Q: What does HSE06 give for a neutral Ti vacancy (VTi) in Rh2SiTi (space group I4/mmm) (32-atom host supercell)?
A: The N(E) within ~0.4 eV of E_F is 0.255 states/eV per atom.

Q: What does r2SCAN+D3(BJ)-ATM+SOC give for a sheet of InSbSTe2 (space group Pm) (2 layers) (remark: doubtful)?
A: The electron affinity is 5.32 eV.

Task: estimate the HSE06 result for a (010) thin film of MgTe (~14 Å thick, outermost Te replaced by S).
Answer: calculated bandgap 2.68 eV

Q: What does HSE06 give for Ba4Ge3Mg4Pb (space group I4mm)?
A: The cell volume per atom is 30.3 Å³ per atom.

Task: estimate the r2SCAN result for Ca4CuSe5 (space group Immm).
Answer: calculated density 4.192 g/cc, ⟨d_NN⟩ 2.841 Å, lattice constant a 4.084 Å, unit-cell parameter b 5.849 Å, lattice constant c 20.52 Å and mean interatomic distance between calcium and its 6 nearest neighbouring atoms 2.941 Å

Task: estimate the PET-MAD-S 1.6 (machine-learned potential) result for Ag-site Au (AuAg) (site 2 of 2) in Ag6BiMg (space group P-6m2) (sublattice concentration 1/18).
Answer: substitution energy E_sub -0.32 eV

Q: What does PBEsol give for F6GaY (space group Fm-3m)?
A: The Poisson's ratio (Voigt–Reuss–Hill average) is 0.318, the aggregate compressional wave velocity V_P is 6.576 km/s, the S-wave velocity of the polycrystalline material is 3.399 km/s and the Debye temperature Θ_D from the average sound velocity is 443.7 K.

Q: What does SevenNet-l3i5 (machine-learned potential) give for a neutral C vacancy (VC) in CGaHf3 (space group Cmcm) (vs. pure elements, 30 atoms/cell)?
A: The formation energy is 2.49 eV.

Task: estimate the GAM result for a (110)-oriented surface of CoPt8 (space group I4/mmm) (17.5 Å slab) (remark: doubtful).
Answer: work function φ 5.30 eV

Q: What does PBEsol give for a (010)-oriented surface of MgO4Os (space group Cmmm) (16.2 Å slab)?
A: The work function φ is 5.65 eV.

Task: estimate the r2SCAN result for a neutral Cu-on-Al antisite defect (CuAl) (site 1 of 6) in Al6CuNi3Ru2 (space group P4mm) (vs. pure elements, 48 atoms/cell) (remark: doubtful).
Answer: formation energy 2.45 eV

Task: estimate the r2SCAN result for O substituting for C (next to 2 Hf and 4 Ti) in Ti3Hf2C2N3 (space group C2) (1 in 10).
Answer: substitution energy E_sub -3.34 eV

Task: estimate the HSE06 result for AgIn3IrPdY3 (space group P3).
Answer: N(E) within ~0.4 eV of E_F 0.431 states/eV per atom

Task: estimate the HISS result for a (010)-oriented surface of AgBa6Mg5 (space group Cmmm) (9.0 Å slab) (remark: doubtful: it includes the strain energy of another functional's geometry).
Answer: γ_surf 0.47 J m⁻²

Task: estimate the PET-OMat-S (machine-learned potential) result for NbNi2Ti (space group Imma).
Answer: heat of formation -0.26 eV atom⁻¹

Q: What does HSE06 give for Cd4MgS3Se2 (space group Cm)?
A: The mean interatomic distance between selenium and its 4 nearest neighbouring atoms is 2.620 Å.